* angelellite (Fe4As2O11), Sn_Fe (site 2 of 2), 1 of 8 replaced: DFT-HSE06 (remark: not the ground state) computed largest energy gap near the Fermi level 1.384 eV, computed HOMO-LUMO energy gap ΔEHL 0.305 eV, total magnetic moment per cell 34 μB, max. atomic spin moment ms 4.132 μB
* alpha-SrCN2 (space group Pnma, #62), Se_N (site 1 of 2), 1 of 16 replaced: DFT-PBEsol (remark: doubtful) computed largest energy gap near the Fermi level 1.222 eV
* tetragonal Be2SnSiAs4 (space group I-4, #82), Bi_As, 12.5% Bi doping: GW (G0W0@r2SCAN) computed largest energy gap near the Fermi level 0.912 eV, computed HOMO-LUMO energy gap ΔEHL 0.912 eV
* PdSe6Cl2 (space group P21/c), P substituting for Se (site 1 of 3), 1 in 24: DFT-HSE06 computed largest energy gap near the Fermi level 1.277 eV, computed HOMO-LUMO energy gap ΔEHL 1.277 eV, total magnetic moment per cell 1 μB, max. atomic spin moment ms 0.344 μB